According to GGA-PBEsol, Rb2MnCl4Br2 (I4/mmm, no. 139) has a bulk modulus of 13 GPa.
According to PBEsol+D3(BJ)-ATM, MgCu2SiSe4 (I-42m) has a bulk modulus of 74 GPa.
At the SevenNet-l3i5 (machine-learned potential) level, WZr2TiN4 (Pmm2) shows a bulk modulus of 277 GPa.
At the PET-OMat-S (machine-learned potential) level, Ta5Ru (Cmmm, no. 65) shows a bulk modulus of 209 GPa.